Calculated properties

compound, system, functional, remark, initial-state O 1s binding-energy shift (relative to its element's mean in the defect-free film) [eV], initial-state O 1s binding-energy shift (relative to the same atom without the defect) [eV]
amorphous indium gallium oxide with an atomic In:Ga ratio of 1:2, "O atom (bonded to 1 In and 3 Ga; 3.48 Å from the defect) at interstitial H (charge +1; as a hydroxyl; nearest metals Ga at 2.3 Å, Ga at 2.5 Å, Ga at 2.6 Å, In at 2.8 Å and In at 2.9 Å)", DFT (r2SCAN), "not checked against measurements; a learned potential made the glass; without the cell's charged background, about 0.2 eV higher per unit of positive charge; with the core hole its sign may differ", 0.11, 0.12